Calculated properties

formula, symmetry, case, functional, remark, result
"initially bare NiAl(110), after adsorbing 8.7 O per nm²", -, "removal of one surface atom as Ni(g), 0.92 nm² cell", r2SCAN+rVV10, "not checked against measurements; a rebuilt layer, which a real surface needn't reach; an upper bound; r2SCAN+rVV10's magnetism here may be an artefact", "lowest-energy removal cost among the sites examined, any ligands taken off the surface 4.52 eV"
wurtzite Al0.67Sc0.33N with Ca on 2.08% of the cation sites and Hf on 2.08% of the cation sites, -, "stress-free, one quasi-random Al30Sc16HfCaN48 cell", HSE06, the same calculation in r2SCAN+rVV10 missed its lab check, high-frequency dielectric constant perpendicular to the c axis 4.80; ion-clamped dielectric constant parallel to c 5.03
reaction Ta(N(CH3)2)2* + H* → Ta(N(CH3)2)* + HN(CH3)2* on N-terminated ε-TaN(10-11), -, -, harmonic transition-state theory on RPBE//rev-vdW-DF2, "the saddle is only one stage's, and another may be higher; DFT didn't follow the whole path", "log10 of the forward rate constant in site⁻¹ s⁻¹ at 200 °C and unit coverages -11.2; log10 of the forward rate constant in site⁻¹ s⁻¹ at 300 °C and unit coverages -7.0; log10 of the forward rate constant in site⁻¹ s⁻¹ at 400 °C and unit coverages -4.0; common logarithm of the rate constant of the back reaction in s⁻¹ per site, at 300 °C and unit coverages -1.5"
α-SnO, P4/nmm, "As_O defect, using elemental reference phases for the atomic chemical potentials", r2SCAN+rVV10 with HSE06 band edges, an unsure finite-size correction; not converged with the cell's size; not checked against measurements, defect formation enthalpy with the Fermi energy at midgap 5.36 eV; q minimizing the formation energy E_f(q) at E_F = E_g/2 above the VBM -1 e
"one In atom in Rh(111) (substitutional site, top surface layer)", -, -, BEEF-vdW on rescaled rev-vdW-DF2 geometries, the same calculation in rev-vdW-DF2 missed its lab check on pure metals, "substitution energy of In for Rh (In referenced to gas-phase InH3 minus 3/2 H2, Rh to solid Rh) -3.52 eV; seg. energy (ref. like site at depth 4.3 Å, negative favors this site) -1.35 eV"
adsorbed MoCl3 on Si-terminated tetragonal MoSi2(112), -, -, rev-vdW-DF2, "some starts fell apart, so it may be short-lived", ΔZPVE on adsorption 0.03 eV; net adsorbate charge (Bader partitioning of the electron density) -1.41 e; change in work function due to adsorption of one adsorbate per 1.24 nm² 0.68 eV; maximum harmonic vibrational wavenumber of the adsorbate 310 cm⁻¹
cyclic adsorbate cyclo[CH2CH2CH2CH2CHCH] on a Co(0001) slab, -, -, RPBE//rev-vdW-DF2, the same calculation in rev-vdW-DF2 missed its lab check, E_ads (negative if bound) 0.51 eV; E_form using CH4 gas and H2 gas as references 6.53 eV
clean molybdenum (110) surface, -, "reaction Mo(CO)6 → Mo(CO)5* + CO* at a full inhibitor layer of (dimethylamino)trimethylsilane (bound by SiMe3(NMe2) → SiC5H14N* + ½ H2; 2.0 per nm²), less one molecule per cell,, supercell area 1.54 nm², p_gas = 10 Pa", transition-state theory on r2SCAN+rVV10, "not checked against measurements; from a constrained structure, not a true saddle; with estimated vibrations", "log10(k_rev/s⁻¹) at 250 °C 10.6; log10 of the site-normalised forward rate (s⁻¹) at 250 °C, reverse step neglected 4.2"
the gas-phase reaction Ru3(CO)12 → 3 Ru(CO)4, -, -, RPBE//PBE0-D3(BJ), not checked against measurements, heat of dissociation at 298 K 195.6 kJ/mol
gas-phase reaction Ti(N(CH3)2)4 + cyclo[CH2SiH2CH2SiH2] → Ti(CH2SiH2CH2SiH2N(CH3)2)(N(CH3)2)3, -, second reactant: a molecular model of a carbosilane ring of two Si; surface modeled: a low-k organosilicate, transition-state theory with Eckart tunneling on ωB97M-V//ωB97X-D3(BJ), "not checked against measurements; another of the model's groups binds in the highest saddle, which may lie too low", log10 of the high-pressure-limit rate constant (cm³ molecule⁻¹ s⁻¹) at 100 °C -27.2; log10 of the high-pressure-limit rate constant (cm³ molecule⁻¹ s⁻¹) at 200 °C -25.0; log10 of the high-pressure-limit rate constant (cm³ molecule⁻¹ s⁻¹) at 300 °C -23.6; log10 of the high-pressure-limit rate constant (cm³ molecule⁻¹ s⁻¹) at 400 °C -22.5
surface reaction CCN* → C2* + N* on the Si-terminated PtSi(011) surface (axes b < a < c), -, -, r2SCAN+rVV10//rev-vdW-DF2, not checked against measurements; the surface itself rearranges, "reaction energy E_rxn, non-interacting separate adsorbates 1.93 eV"
(001)-oriented Si with an otherwise H-saturated 2×1 surface reconstruction, -, "reaction Si3H8(g) → Si3H7* + H* (dissociative adsorption) at the two atoms of one dimer (bare Si and bare Si), slab area 2.36 nm² per cell", HSE06-D3(BJ)//r2SCAN+rVV10, "its k-points omit Γ, so the gap may be too wide", calculated pre-reaction bandgap of the thin slab with surface states included 1.56 eV; slab HOMO energy vs. vacuum before reaction -5.34 eV; energy of the slab's lowest unoccupied state relative to the vacuum level before reaction -3.78 eV; calculated thin-slab E_g at the TS including surface states 2.00 eV; calculated band gap of the thin slab with adsorbed products (surface states included) 2.41 eV